[r2SCAN (VASP)] silicon (Si) (Fd-3m, cubic), Zr substituting for Si at the (111) coherent twin boundary, in the q = 0 charge state: relaxation volume (far from the fault) = 6.6 Å³
[RPBE] rock-salt TaC (Fm-3m), Sb on Ta's site (remark: not checked against measurements): relaxation volume = 5.8 Å³, slope of the formation energy with tensile biaxial strain in the (001) plane = -184 meV/%, slope of the formation energy with tensile strain under uniaxial stress along [100] = -78 meV/%
[r2SCAN] nickel monosilicide (NiSi) (Pnma, orthorhombic), diffusion of interstitial S, at rest S takes a site of Ni and pushes that atom out, at the highest saddle for diffusion along [010], S next to 4 Ni and 3 Si, host Si displaced off the lattice sites (remark: rough, from a coarse k-mesh): relaxation volume = 20.2 Å³
[HSE06] 2H-aluminum nitride, substitutional Ga on the Al site, most favourable atomic arrangement for each defect charge (remark: not checked against measurements): relaxation volume (charge 0) = 2.0 Å³, slope of the formation energy with tensile biaxial strain in the (001) plane (charge 0) = -29 meV/%, slope of the formation energy with tensile strain under uniaxial stress along [100] (charge 0) = -10 meV/%
[PBEsol] cubic yttrium oxide (Ia-3, cubic), B at an interstitial site, ground-state configuration along the migration path (remark: a rival form or path lies close; not checked against measurements): relaxation volume (charge +3, Fermi level at the valence band top) = 12.0 Å³, relaxation volume (charge +3, Fermi level at the conduction band bottom) = 24.3 Å³
[HSE06] α-quartz silica, substitutional Sb on the Si site, most favourable atomic arrangement for each defect charge (remark: not checked against measurements): relaxation volume (charge 0) = 16.4 Å³
[r2SCAN] Al4Ca (I4/mmm), Ca on Al's site, site of multiplicity 4 and symmetry -4m2: relaxation volume (125-site supercell) = 22.6 Å³
[PBEsol] cubic indium phosphide (F-43m, cubic), H at an interstitial site, ground-state configuration along the migration path (remark: the same calculation in r2SCAN missed its lab check): relaxation volume (charge +1, Fermi level at the valence band top) = 14.3 Å³, relaxation volume (charge +1, Fermi level at the conduction band bottom) = 27.1 Å³
[r2SCAN] 3C-silicon carbide, Mg at an interstitial site, ground-state configuration along the migration path (remark: not checked against measurements): relaxation volume (charge +2, Fermi level at the valence band top) = 13.6 Å³, relaxation volume (charge +2, Fermi level at the conduction band bottom) = 12.7 Å³
[r2SCAN] dititanium nitride (Ti2N) (P4_2/mnm, tetragonal), F at an interstitial site, energetically preferred site, F with 6 Ti and 2 N neighbors (remark: rough, from a coarse k-mesh): relaxation volume = 3.5 Å³
[HSE06] diamond-cubic germanium (Fd-3m, cubic), Co on a lattice site, most favourable atomic arrangement for each defect charge: relaxation volume (charge 0) = -2.2 Å³, slope of the formation energy with tensile biaxial strain in the (001) plane (charge 0, minimum over orientations) = 8 meV/%, slope of the formation energy with tensile biaxial strain in the (001) plane (charge 0, maximum over orientations) = 22 meV/%, slope of the formation energy with tensile strain under uniaxial stress along [110] (charge 0, minimum over orientations) = -23 meV/%, slope of the formation energy with tensile strain under uniaxial stress along [110] (charge 0, maximum over orientations) = 34 meV/%
[DD-r2SCAN] sphalerite (zinc sulfide), S vacancy complexed with H at an interstitial site, most favourable atomic arrangement for each defect charge (remark: the pair may not be bound; not checked against measurements): relaxation volume (charge +3, Fermi level at the valence band top) = 36.4 Å³, relaxation volume (charge +3, Fermi level at the conduction band bottom) = 66.0 Å³, slope of the formation energy with tensile biaxial strain in the (001) plane (charge +3, Fermi level at the valence band top, minimum over orientations) = -154 meV/%, slope of the formation energy with tensile biaxial strain in the (001) plane (charge +3, Fermi level at the valence band top, maximum over orientations) = -129 meV/%, slope of the formation energy with tensile strain under uniaxial stress along [110] (charge +3, Fermi level at the valence band top, minimum over orientations) = -83 meV/%, slope of the formation energy with tensile strain under uniaxial stress along [110] (charge +3, Fermi level at the valence band top, maximum over orientations) = -59 meV/%
[DD-r2SCAN] monoclinic HfO2 (P21/c), interstitial H next to interstitial O, in its lowest form at each charge (remark: not checked against measurements): relaxation volume (charge -1, Fermi level at the valence band top) = 6.1 Å³, relaxation volume (charge -1, Fermi level at the conduction band bottom) = 4.9 Å³, slope of the formation energy with tensile biaxial strain in the (001) plane (charge -1, Fermi level at the valence band top) = -3 meV/%, slope of the formation energy with tensile strain under uniaxial stress along [100] (charge -1, Fermi level at the valence band top) = -18 meV/%
[r2SCAN] CaF2-type nickel disilicide, substitutional Li on the Ni site (remark: not checked against measurements): relaxation volume = 4.6 Å³, slope of the formation energy with tensile biaxial strain in the (001) plane = -28 meV/%, slope of the formation energy with tensile strain under uniaxial stress along [100] = -8 meV/%
[r2SCAN] ruthenium (Ru) (P6_3/mmc, hexagonal), C at an interstitial site: relaxation volume (216-site supercell) = 8.3 Å³, distance from the defect atom to the nearest Ru atom = 2.00 Å, Bader charge of the C defect atom = -0.90 e
[r2SCAN] diamond (carbon), Sb at an interstitial site, ground-state configuration along the migration path (remark: a rival form or path lies close; this method missed its lab check): relaxation volume (charge 0) = 28.8 Å³
[PBEsol] cassiterite (tin dioxide), Na at an interstitial site, ground-state configuration along the migration path (remark: not checked against measurements): relaxation volume (charge +1, Fermi level at the valence band top) = 8.4 Å³, relaxation volume (charge +1, Fermi level at the conduction band bottom) = 17.0 Å³
[PBEsol] HfZrO4 (Pc), interstitial F, an ordered alloy, in the lowest form on its migration path (remark: a rival form or path lies close; not checked against measurements): relaxation volume (charge -1, Fermi level at the valence band top) = 5.8 Å³, relaxation volume (charge -1, Fermi level at the conduction band bottom) = 3.5 Å³
[DD-r2SCAN] α-quartz germanium dioxide (P3_121, trigonal), substitutional Al on the Ge site, most favourable atomic arrangement for each defect charge (remark: not checked against measurements): relaxation volume (charge -1, Fermi level at the valence band top) = 3.1 Å³, relaxation volume (charge -1, Fermi level at the conduction band bottom) = -4.5 Å³, slope of the formation energy with tensile biaxial strain in the (001) plane (charge -1, Fermi level at the valence band top) = -17 meV/%, slope of the formation energy with tensile strain under uniaxial stress along [100] (charge -1, Fermi level at the valence band top, minimum over orientations) = -10 meV/%, slope of the formation energy with tensile strain under uniaxial stress along [100] (charge -1, Fermi level at the valence band top, maximum over orientations) = 1 meV/%
[r2SCAN] rhodium silicide (RhSi) (P2_13, cubic), off-center N_Si: relaxation volume (216-site supercell) = 4.1 Å³, distance from the defect atom to the nearest Si atom = 1.72 Å, displacement of the N defect atom from the center of its site = 1.42 Å, Bader charge of the N defect atom = -1.46 e
[r2SCAN] Ag (Fm-3m), interstitial H, another low site, H next to 4 Ag, 1.78 Å from the nearest ideal Ag site (remark: rough, from a coarse k-mesh): relaxation volume = 2.7 Å³
[PBEsol] β-silicon nitride (P6_3/m, hexagonal), S at an interstitial site, ground-state configuration along the migration path (remark: not checked against measurements): relaxation volume (charge 0) = 4.2 Å³
[HSE06] monoclinic gallium oxide, substitutional Li on the Ga site complexed with the O vacancy, most favourable atomic arrangement for each defect charge (remark: not checked against measurements): relaxation volume (charge 0) = 1.5 Å³, slope of the formation energy with tensile biaxial strain in the (001) plane (charge 0) = -14 meV/%, slope of the formation energy with tensile strain under uniaxial stress along [100] (charge 0) = 36 meV/%
[r2SCAN] rock salt zirconium nitride (Fm-3m, cubic), substitutional P on the N site complexed with the N vacancy, ground-state configuration along the migration path (remark: not checked against measurements): relaxation volume = 12.1 Å³